Calculated properties

formula & symmetry & case & method & remark & highest-frequency Γ mode without LO–TO splitting [cm^-1] \\
\hline
tetragonal RbCl$_2$F & P4/mmm, #123 & uniaxially strained by +1% along [100], zero transverse strain & BEEF-vdW & without LO-TO splitting & 421 \\
rhombohedral Ga$_6$AlP$_5$As$_2$ & R3m, #160 & - & PBEsol & without LO-TO splitting & 443 \\